formula & system & method & remark & core-level Hf 4f7/2 binding energy (from the vacuum level of the adsorbate-free surface, calibrated to one measured line) [eV] \\
\hline
α-cristobalite SiO2(101) with 4.9 single silanols per nm² & Hf atom (in C7H12HfNS; bonded to N, 5 C and S, and to O of the surface) of the adsorbed product of the step O-Hf(C5H5)(NMe2)2* + H2S → O-Hf(C5H5)(NMe2)(SH)* + HNMe2 (earlier: HfCp(NMe2)3 binds at O-H and loses NMe2 as HNMe2), coverage 0.61 per nm² & PBEsol ΔSCF on r2SCAN+rVV10 geometries & its lab check passed, but had no case like this; its calibration, in a metal, may not carry over; the product may have lower forms; less sure for a transition metal in a compound & 21.37 \\
hydroxylated monoclinic HfO2(-111), with 2.3 terminal OH and 2.3 bridging OH per nm² & Hf atom (in ClHHfO; bonded to O and Cl, and to 2 O of the surface) of the adsorbed product of the step (O)2HfCl2* + H2O → (O)2HfCl(OH)* + HCl (earlier: HfCl4 binds at O-H and loses Cl as HCl, then the grafted group loses Cl as HCl to another O-H), coverage 0.76 per nm² & HSE06 ΔSCF on r2SCAN+rVV10 geometries & its lab check passed, but had no case like this; its calibration, in a metal, may not carry over; the product may have lower forms; less sure for a transition metal in a compound & 21.77 \\